Calculated properties

Within r²SCAN+rVV10, Nd₂PrRb₃Te₆ in No. 12 is found to have an average QTAIM charge of Rb of 0.78 e, an average QTAIM charge of Pr of 1.79 e, an average QTAIM charge of Nd of 1.79 e and an average QTAIM charge of Te of -1.29 e.

Ba2SiS in Cmcm was studied in r²SCAN+rVV10, where its absorptive part of the interband relative permittivity at 0.5 eV equals 2.7, its absorptive part of the interband relative permittivity at 0.75 eV equals 6.6, its absorptive part of the interband relative permittivity at 1 eV equals 8.4, its absorptive part of the interband relative permittivity at 1.25 eV equals 4.2, its absorptive part of the interband relative permittivity at 1.5 eV equals 4.7 and its absorptive part of the interband relative permittivity at 2 eV equals 4.4.